First-principles data

formula, symmetry, case, functional, remark, result
Zn₃SiS₂F₆, P3̄m1, -, rev-vdW-DF2, -, cell volume per atom 16.1 Å³ per atom
SrPb2Te3, P-3m1, -, GLLB-SC, -, electron effective mass m* 0.21 m₀
Cu₂SrSiTe₄, I222, -, SCAN, doubtful: it includes the strain energy of another functional's geometry, formation energy per atom -0.46 eV atom⁻¹
PdN₂F₁₄, I4/m, under biaxial strain of +1.5% in the (001) plane, HSE06+D3, -, cell volume per atom 13.2 Å³ per atom
Cd₃MgSeTe₃, P3m1, -, PET-OMat-S (machine-learned potential), -, cell volume per atom 34.2 Å³ per atom
Ga₃SbAs₂, I4̄m2, -, PET-OMAD-S (machine-learned potential), -, frequency of the lowest Γ-point optical mode (negative values denote imaginary frequencies) 60.94 cm⁻¹
SmLiS₂, Fd3̄m, -, DFT-HSE06, -, total magnetic moment per atom 1.25 μB/atom
HgZnS₂, P2₁/m, -, GLLB-SC, -, harmonic average of the effective mass of holes over crystal directions 0.395 m₀
CrZr₅N₆, C2/m, using the Ti₅CrN₆ cell parameters, DFT-HSE06, -, calculated bandgap energy 0.00 eV
LiTiIrSi, F-43m, -, DFT-HSE06, -, calculated bandgap energy 1.85 eV
GeSi₂, P3̄m1, under biaxial strain of -1.2% in the (0001) plane, GFN1-xTB (tight binding), -, strain-induced change in total energy 3.678 meV/atom; mean biaxial stress (tension positive) -2.167 GPa
Ni5Ag2Sn, I4/mmm, -, SevenNet-0 (machine-learned potential), -, compression modulus 134 GPa
AlGa₇As₂Sb₆, Pm, -, PET-OMAD-S+D3(BJ) (machine-learned potential), -, frequency of the lowest Γ-point optical mode (negative values denote imaginary frequencies) 38.18 cm⁻¹
Ni₂CrCa₅O₈, P4/mmm, -, DFT-PBEsol, -, calculated bandgap energy 0.00 eV
C₁₆H₆F₄N₂O₂, P2₁/c, -, HSE06+D3(BJ), -, calculated smallest direct gap 1.692 eV; harmonic average of the effective mass of holes over crystal directions 7.013 m₀
Zr₂HfO, C2, at 12 gigapascals, DFT-r2SCAN, -, longest Zr–neighbour distance in the first coordination sphere 2.240 Å; volumetric change -6.829 %